compound & theory & luminescence photon energy [eV] \\
\hline
Hg impurity in Al$_{16}$Ga$_{14}$In$_{6}$N$_{36}$ & HSE06 with charge correction, and PBE+U band edges corrected to HSE06 & 2.03 \\
Mg impurity in Al$_{30}$In$_{6}$N$_{36}$ & HSE06 with charge correction, and PBE+U band edges corrected to HSE06 & 2.85 \\